| crystal | symmetry | case | functional | remark | result |
|---|---|---|---|---|---|
| Sn2SSe3 | #164 | P-3m1 site ordering, fraction of unlike pairs = 25% | r2SCAN | doubtful: it includes the strain energy of another functional's geometry | energy relative to the ordered P3m1 structure 0.193 meV atom⁻¹ |
| YNb | #8 | - | PBE | - | shortest Nb–X distance (X in the first shell) 2.594 Å; distance from Nb to its farthest first-shell neighbor 3.365 Å |
| K2TaNbO6 | #6 | - | optB86b-vdW | - | computed minimum direct band gap 2.286 eV |
| wurtzite AlN | - | ε_[11-20] = +2%, uniaxial | MEAM (force field) | - | lowest optical-branch frequency at the BZ center (negative for an imaginary mode) 198.7 cm-1 |
| WMo3Te8 | #25 | (010) plane strained biaxially by -2% | r2SCAN+rVV10 | - | total energy per atom referenced to zero strain 10.56 meV atom⁻¹; mean in-plane stress σ_∥ (positive = tensile) -3.342 GPa |
| HfHgGa | P-6m2 | - | PBE | - | density of states within about 0.4 eV of the Fermi energy 0.426 states/eV per atom |
| W3Mo5N8 | #8 | (001) plane strained biaxially by +2% | PET-MAD-S 1.6 (machine-learned potential) | - | cell volume per atom 10 Å³/atom |
| Mg2CdZn2S5 | #44 | - | MACE-MPA-0 (machine-learned potential) | - | incompressibility 60 GPa |